compound, space group, case, functional, remark, result
a-SiO2 with an OH site density of 4.1 sites/nm², -, "reaction OctSH → C8H17S* + H* (by S-H scission, opening one of the surface's Si-O bonds; OctSH = 1-octanethiol), surface cell area 2.90 nm²", ωB97M-V//r2SCAN+rVV10, r2SCAN+rVV10 missed its lab check on barriers; a lower path may exist; one patch of a glass that a learned potential made; the slab has a lower form, activation barrier (from the adsorbed state) 1.97 eV; transition-state energy (relative to the separated reactants) 0.93 eV
the reaction tmm* + O* → CH2C(CH)CH2* + OH* on Ru(0001), -, tmm: trimethylenemethane, RPBE//rev-vdW-DF2, -, activation barrier from the separately adsorbed reactants 1.97 eV
single Mn atom on freestanding 1H-WS2 monolayer with one S vacancy in the top S layer, -, -, HSE06+rVV10 on r2SCAN+rVV10 geometries, the same calculation in r2SCAN+rVV10 missed its lab check, "binding energy (at its deepest site, against the free atom, positive if bound) 2.91 eV; energy relative to the free atom (at the transition state for passing through) 3.42 eV; energy relative to an adatom on the pristine sheet (at its deepest site) -2.58 eV; energy relative to an adatom on the pristine sheet (at the transition state for passing through) 3.75 eV"
amorphous In-Zn-O with In:Zn = 1:1, -, "In atom (bonded to 6 O; 2.88 Å from the defect) at interstitial H (charge +1; as a hydroxyl; nearest metals Zn at 2.3 Å, Zn at 2.5 Å, In at 2.6 Å, Zn at 2.9 Å and In at 2.9 Å)", r2SCAN meta-GGA, "not checked against measurements; a learned potential made the glass; without the cell's charged background, about 0.2 eV higher per unit of positive charge; with the core hole its sign may differ", initial-state In 1s binding-energy shift (relative to its element's mean in the defect-free film) 0.24 eV; initial-state In 1s binding-energy shift (relative to the same atom without the defect) 0.13 eV
tetragonal P42/nmc HfO2 co-doped with V on 12.5% of cation sites and N on 6.25% of anion sites, -, "zero pressure, one Hf28V4O60N4 SQS", r2SCAN+rVV10, "this method missed its lab check; the tetragonal cell is distorted, and is tetragonal only on average", energy relative to the polar Pca21 phase 5.9 meV per formula unit
"zinc-blende SiC (3C, F-43m) with 3.12% Bi substitution on the C sublattice (1.5×10²¹ dopants/cm³)", -, "regularly spaced neutral dopants, constrained to the pristine r2SCAN cell, no SO coupling", TASK on r2SCAN geometries, the same calculation in HSE06 missed its lab check, optical effective mass (undoped host with as many electrons in rigid bands) 0.348 m_e; unscreened plasma energy (undoped host with as many electrons in rigid bands) 2.45 eV
the gas-phase reaction Ir(CH2CHCH2)(CO)3 → Ir(CH2CHCH2)(CO)2 + CO, -, -, ωB97M-V//PBE0-D3(BJ), not checked against measurements, reaction enthalpy at 298 K 64.5 kJ/mol
A-type La2O3, -, "Ni(La) center, lowest-energy configuration for each charge state", DD-r2SCAN, not checked against measurements, transition level above valence band (-1/-2) 4.46 eV; pressure coefficient of the transition level's height above the valence band (-1/-2) 36 meV/GPa; pressure coefficient of the transition level's depth below the conduction band (-1/-2) -33 meV/GPa
bare TiN(100), -, "reaction [C6H6N]* + TiCl4 → Cl* + [C6H6N]TiCl3 at a full inhibitor layer of aniline (bound by aniline → C6H6N* + ½ H2; 4.5 per nm²), 1.78 nm² cell", rev-vdW-DF2//r2SCAN+rVV10, "not checked against measurements; from a constrained structure, not a true saddle; the true top may be higher", transition-state energy (relative to the separated reactants) 2.33 eV
"Y,Ti-codoped polar orthorhombic (Pca2_1) HfO2 with Y on 12.5% and Ti on 6.25% of the cation sites and compensating vacancies on 3.12% of the O sites", -, "mechanically free, single Hf26Y4Ti2O62 SQS, monodomain, long axis as 1, polarization as 3, sign of P taken from the fluorite reference", r2SCAN meta-GGA, not checked against measurements; the polar phase is strongly distorted, "piezoelectric constant d33 -0.8 pm/V; piezoelectric constant d31 -1.7 pm/V; piezoelectric constant d32 -0.7 pm/V; piezoelectric constant d15 -0.2 pm/V; piezoelectric constant d24 9.1 pm/V; piezoelectric constant d33,f of a clamped film (along c) -1.44 pm/V"
MoOF4 on Mo(111), -, -, rev-vdW-DF2, "some starts fell apart, so it may be short-lived", shortest bond from adsorbate Mo to surface Mo 2.69 Å; shortest bond from adsorbate F to surface Mo 2.02 Å; shortest bond from adsorbate O to surface Mo 2.03 Å; longest Mo-F bond length within the adsorbate 2.18 Å; Mo-O bond length within the adsorbate 2.02 Å
gas-phase electron-impact dissociative ionization Mn(CO)2 + e⁻ → CO⁺ + Mn(CO) + 2e⁻, -, -, r2SCAN-D4//ωB97X-D3(BJ), "not checked against measurements; a ligand is only loosely held, with no true bond", thermochemical threshold energy at 0 K 15.93 eV
reaction Ni(iPr-dad)2(g) + SiH3N(CH3)2(g) → NiSi(s) + CH3NCH2(g) + 10/3 CH3CCH(g) + 2 CH3CN(g) + 2 HCN(g) + 22/3 H2(g), -, "iPr-dad: 1,4-diisopropyl-1,4-diazabutadiene", optB88-vdW//rev-vdW-DF2, "this method missed its lab check, putting depositions too far uphill", electronic reaction energy 13.72 eV; reaction free energy with each gas at 1 bar (200 °C) 1.82 eV; reaction free energy with each gas at 1 bar (300 °C) -0.24 eV; reaction free energy with each gas at 1 bar (400 °C) -2.31 eV
"one W atom on free-standing graphene with a single C vacancy, at 2% biaxial tension", -, -, rev-vdW-DF2 on r2SCAN+rVV10 geometries, the same calculation in r2SCAN+rVV10 missed its lab check, "binding energy (at its deepest site, against the free atom, positive if bound) 9.42 eV; energy relative to the free atom (at the transition state for passing through) -5.70 eV; energy relative to an adatom on the pristine sheet (at its deepest site) -8.61 eV; energy relative to an adatom on the pristine sheet (at the transition state for passing through) -4.89 eV"
hydroxylated m-HfO2(-111) slab with 2.3 singly coordinated and 2.3 bridge-bonded OH groups per nm² of surface, -, "surface Hf atom (bonded to 6 O, and to O and C of the adsorbate; 1.6 Å below the adsorbate-free surface's top heavy atom) beside intact adsorbed CO2, 0.76 nm⁻² coverage", HSE06 ΔSCF on r2SCAN+rVV10 geometries, "its lab check passed, but had no case like this; at best metastable, as a reacted form is lower; less sure for a transition metal in a compound", core-level Hf 4f7/2 binding-energy shift (relative to the substrate's own line) 0.37 eV
non-crystalline In–Ga–Zn oxide with [In]:[Ga]:[Zn] = 2:1:3, -, "Zn atom (bonded to 4 O at 1.90 to 2.02 Å), sample 2, generated by quenching, no defect introduced", HSE06 on r2SCAN geometries, such values missed their lab check; a learned potential made the glass, quadrupole coupling C_Q of ⁶⁷Zn -23.0 MHz
"β-Si3N4(0001) with 6.0 OH and 6.0 NH per nm², carrying the product of Mo(CO)6 → Mo(CO)5* + CO", -, "reaction Mo(CO)5* + H2 → Mo(CO)4(H2)* + CO, surface cell area 1.50 nm²", HSE06-D3(BJ)//r2SCAN+rVV10, not checked against measurements; the ligand could probably leave far faster unaided; the slab has a lower form, activation barrier (from the adsorbed state) 1.19 eV; transition-state energy (relative to the separated reactants) 1.09 eV
InGaZnO4, P2/m, "(W(In) + F(i)) complex, Ga and Zn ordered in rows, charge +2, on the In site with 6 O at 2.17 to 2.23 Å, atom: W with 6 O at 1.75 to 2.09 Å, part of the defect", r2SCAN ΔSCF, "such values missed their lab check, which had only other elements", initial-state part of the W 4f shift (relative to W on Ga's site at charge +3) -0.69 eV
"bare Cu(111) versus AlN(0001), with NH2 on three in four of the top Al atoms and NH3 on the rest", -, "initial uptake of trichloro(cyclopentadienyl)hafnium with no inhibitor, precursor at 10 Pa", transition-state theory on rev-vdW-DF2//r2SCAN+rVV10 (no better than guessing on published processes), "this method missed its lab check on sticking probabilities; first steps on ideal surfaces, not a film's selectivity; the limits are for a further step that takes 1 s or no time; this approach missed its lab check on selectivity", lower limit of log10 of the uptake rate on Cu(111) over that on AlN (150 °C) 5.3; lower limit of log10 of the uptake rate on Cu(111) over that on AlN (250 °C) 2.2; lower limit of log10 of the uptake rate on Cu(111) over that on AlN (350 °C) 0.2; upper limit of log10 of the uptake rate on Cu(111) over that on AlN (150 °C) 14.8; upper limit of log10 of the uptake rate on Cu(111) over that on AlN (250 °C) 12.8; upper limit of log10 of the uptake rate on Cu(111) over that on AlN (350 °C) 11.1
"gas-phase ion-pair formation e⁻ + 1,3,5-C6H3F3 → C6H3F2⁺ (SMILES Fc1c[c]cc(F)c1) + F⁻ + e⁻", -, "parent molecule: 1,3,5-trifluorobenzene", CCSD(T)//ωB97X-D3(BJ), not checked against measurements, thermochemical threshold energy at 0 K 10.99 eV
amorphous In-Ga-O with In:Ga = 1:5, -, "O atom (neighbours Ga at 1.89 Å (which has 5 O), Ga at 1.96 Å (4 O), Ga at 2.02 Å (4 O), In at 2.58 Å (5 O); H at 2.29 Å; 1.7 Å from the defect) at an O vacancy holding one H (charge 0; as H on metal; the missing O was bonded to 3 Ga; nearest metals Ga at 1.7 Å, Ga at 1.8 Å, Ga at 2.2 Å, Ga at 3.4 Å and Ga at 3.5 Å)", LAK on r2SCAN geometries, a learned potential made the glass; it may ionize in a larger cell; this form is never the stable one in HSE06, net s spin on the atom (in its PAW sphere) 0.014 electrons; net p spin on the atom (in its PAW sphere) 0.086 electrons
SiH3N(CH3)2* dissociation to SiH2N(CH3)2* + H* on Si-terminated IrSi(011) (cell axes ordered b < a < c), -, -, RPBE//rev-vdW-DF2, a pose with a barely broken bond is lower; it probably has a faster way to split; the saddle is mainly another motion than the bond's breaking, activation barrier from the adsorbed reactant 0.13 eV
reaction Ir(C2H4)2(acac)(g) + 23/2 N2O(g) → Ir(s) + 2 C2H4(g) + 5 CO2(g) + 23/2 N2(g) + 7/2 H2O(g), -, acac: acetylacetonate, rev-vdW-DF2, "this method missed its lab check, putting depositions too far uphill", electronic reaction energy -26.96 eV; reaction free energy with each gas at 1 bar (200 °C) -34.44 eV; reaction free energy with each gas at 1 bar (300 °C) -35.85 eV; reaction free energy with each gas at 1 bar (400 °C) -37.28 eV
gas-phase reaction TaF(OH)4 → Ta(OH)4 + F, -, -, ωB97M-V//PBE0-D3(BJ), -, bond dissociation enthalpy at 298 K 596.4 kJ/mol; Gibbs energy of reaction at 298 K and 1 bar 549 kJ/mol; Gibbs energy of reaction at 500 K and 1 bar 516 kJ/mol; Gibbs energy of reaction at 700 K and 1 bar 483 kJ/mol
"wurtzite-type GaN with scandium on 33.3% of the cation sites, filling adjoining basal planes sequentially", -, "relaxed lattice, Ga32Sc16N48 simulation cell", HSE06 hybrid DFT, this method missed its lab check, calculated band gap (counting any defect levels) 3.58 eV
unimolecular gas-phase decomposition of Rh(CO)3(NO) to Rh(CO)3 + NO, -, -, r2SCAN-D4//ωB97X-D3(BJ), not checked against measurements, bond dissociation energy at 0 K 1.94 eV
the gas-phase reaction AsH2(NEtMe) → AsH2 + NEtMe, -, -, PBE0-D3(BJ), not checked against measurements, bond dissociation enthalpy at 298 K 212.2 kJ/mol; reaction entropy at 298 K and 1 bar 179 J/(mol K)
SiO2 (amorphous) on Ga2O3(-201) (β phase), -, Ga atom (bonded to 4 O at 1.83 to 1.88 Å; 5.2 Å into the β-Ga2O3 from the interface) in a stack, r2SCAN ΔSCF on HSE06 geometries, atoms' shifts narrowly missed their lab check; one small model of the interface, core-level Ga 2p binding-energy shift (relative to the mean line inside the β-Ga2O3) 0.06 eV
an isolated pair of neutral Mg and Ga atoms, -, "lowest electronic state found, the interaction energy over the bare nuclei's repulsion", scalar-relativistic r2SCAN, not checked against measurements, screening function (0.5 Å apart) 0.0692; screening function (0.6 Å apart) 0.0486; screening function (0.7 Å apart) 0.0344; screening function (0.8 Å apart) 0.0234; screening function (0.9 Å apart) 0.0160; screening function (1 Å apart) 0.0112
non-crystalline In–Ga–Zn oxide with [In]:[Ga]:[Zn] = 1:3:6, -, "Ga atom (neighbours O at 1.79, 1.79, 1.85 and 1.93 Å; nearest metal Zn at 2.84 Å), sample 2, generated by quenching, no defect introduced", r2SCAN ΔSCF, not checked against measurements; a learned potential made the glass, core-level Ga 2p binding-energy shift (relative to its element's mean in the defect-free film) 0.04 eV
polar orthorhombic (Pca21) HfO2 with Sc on 3.12% of the cation sites and F on 1.56% of the anion sites, -, "stress-free, one quasi-random Hf31ScO63F cell", r2SCAN meta-GGA, not checked against measurements, lattice constant a 5.246 Å; lattice constant b 5.030 Å; lattice constant c 5.062 Å
"Se-doped GaAs (F-43m, 6.25% of As sites substituted, 1.4×10²¹ cm⁻³)", -, "neutral dopants in a periodic supercell, undoped r2SCAN lattice parameters", r2SCAN meta-GGA, "not checked against measurements; rough, as the carriers share unlike valleys", calculated change in the band gap from the dopants' lattice strain alone -0.110 eV